First-principles data

interstitial Zn in amorphous Ta50N32O18, relaxed from the largest voids, mean over sites; DFT-r2SCAN (remark: a learned potential made the glass); Q_B(Zn) at the TS of the lowest-E_a hop 0.65 e; QTAIM atomic volume of Zn at the saddle point of the hop with the smallest migration barrier 13.1 Å^3; on-site magnetic moment of zinc at the saddle point of the lowest-activation-energy hop 0 μ_B; distance from Zn to its nearest atom at the easiest hop's saddle 2.00 Å
zinc-blende ZnSe (space group No. 216), vacancy-vacancy pair (V_{Se}–V_{Se}), charge +2, atom: Zn with 2 Zn at 2.57 to 3.28 Å and 2 Se at 2.58 to 2.75 Å, part of the defect; DFT-r2SCAN; ground-state q_Bader(Zn) 0.32 e; Δq_Bader(Zn) relative to the pristine bulk -0.48 e
RuTi (space group Pm-3m), Zn on Ti's site; DFT-r2SCAN; Zn Bader charge 0.16 e; Zn site moment, m(Zn) 0 μ_B; V_rel -2.2 Å^3; nearest Zn–Ru separation 2.69 Å; nearest Zn–Ti separation 3.00 Å
Ta (space group Im-3m), Zn on Ta's site at the top of the slip by 1/2[1-11] on (110); DFT-r2SCAN; Q_Bader(Zn), site nearest the fault plane -0.65 e; nearest-neighbour distance of Zn at the site closest to the fault plane 2.791 Å; Bader charge on Zn in the bulk-like region far from the fault -0.62 e; shortest bond length of Zn in the bulk-like region away from the fault 2.868 Å; ΔV_rel at a site remote from the fault plane -3.2 Å^3
hydroxyl-covered wurtzite-type ZnO(0001) bearing 5.6 bridge-bonded OH groups per square nanometer, surface Zn atom (bonded to 4 O; 1.3 Å below the adsorbate-free surface's top heavy atom; one of 2 alike) beside the adsorbed product of the step O-ZnMe* + H2O → O-Zn(OH)* + CH4 (earlier: ZnMe2 binds at O-H and loses Me as CH4), coverage 0.92 per nm²; r2SCAN on r2SCAN+rVV10 geometries (remark: the slab has an unscreened polarization field; the product may have lower forms); Bader atomic charge q(Zn) in the electronic ground state 1.25 e; Bader charge on Zn in the core-hole state, including the charge of the hole 1.81 e; range of initial-state Zn 2p3/2 core-level shifts among like atoms (max − min) 0.08 eV
NbSi2 (niobium disilicide) (space group No. 180), Zn substituting for Si (Zn_{Si}); DFT-r2SCAN; Zn Bader charge -0.09 e; Zn site moment, m(Zn) 0 μ_B; V_rel 2.7 Å^3; nearest Zn–Si separation 2.55 Å; nearest Zn–Nb separation 2.67 Å
zinc-blende ZnS (space group F-43m), Cl on S's site next to a vacancy of S, charge +1; DFT-r2SCAN; net atomic charge from Bader analysis for one Zn atom 4.2 Å from the center of the defect 0.97 e; net atomic charge from Bader analysis for one Zn atom 4.5 Å from the center of the defect 0.88 e; 2-atom average of the S net atomic charge (Bader) at 4.9 Å from the defect center -0.93 e; net atomic charge from Bader analysis for one S atom 5.1 Å from the center of the defect -0.93 e
OsAl (space group No. 221), Zn substituting for Os (Zn_{Os}); DFT-r2SCAN; Zn Bader charge -0.33 e; Zn site moment, m(Zn) 0 μ_B; V_rel 1.7 Å^3; nearest Zn–Al separation 2.68 Å; nearest Zn–Os separation 2.97 Å